First-principles data

crystal & symmetry & method & optical absorption edge at 1 μm⁻¹ (direct transitions only) [eV] & calculated absorption onset relative to the band gap [eV] & optical absorption edge at 10 μm⁻¹ (direct transitions only) [eV] & α at 589 nm (direct transitions only) [per μm] & ideal PCE at 0.5 μm absorber thickness (direct transitions only) [%] \\
\hline
ScGaCr2O6 & R3 & r2SCAN+U shifted to the HSE06 gap & 4.47 & 0.14 & 4.71 & 0.00 & 0.0 \\